r2SCAN meta-GGA run on CoHf5(023) surface (space group Cmcm), spin-paired calculation finished: surface formation energy = 1.96 J/m2
r2SCAN+rVV10 run on Na2S4O6·2H2O(110) surface (space group C2) finished: surface formation energy = 0.30 J/m2
r2SCAN+rVV10 run on Sb2Te3(101) surface (space group Pnma) finished: surface formation energy = 0.24 J/m2
r2SCAN meta-GGA run on Cu2Sb-type AlMnGe(100) surface finished: surface formation energy = 1.30 J/m2
r2SCAN+U run on wolframite-type MoNiO4(120) surface (space group P2/c) finished: surface formation energy = 0.90 J/m2
r2SCAN meta-GGA run on ZnKP(0001) surface (space group P63/mmc) finished: surface formation energy = 0.52 J/m2
r2SCAN meta-GGA run on CaCr4C4 (space group I4/m), (100) surface finished: surface formation energy = 1.82 J/m2
r2SCAN meta-GGA run on cubic Laves phase Rh2La(110) surface finished: surface formation energy = 1.59 J/m2
r2SCAN+rVV10 run on Au4NaF5(130) surface (space group I4/m) finished: surface formation energy = 0.26 J/m2
r2SCAN meta-GGA run on In5PtTb(100) surface (space group P4/mmm) finished: surface formation energy = 0.75 J/m2
r2SCAN meta-GGA run on FeMn3(001) surface (space group Immm) finished: surface formation energy = 2.14 J/m2
r2SCAN+rVV10 run on ZnNiBa2(0001) surface (space group R3m) finished: surface formation energy = 0.30 J/m2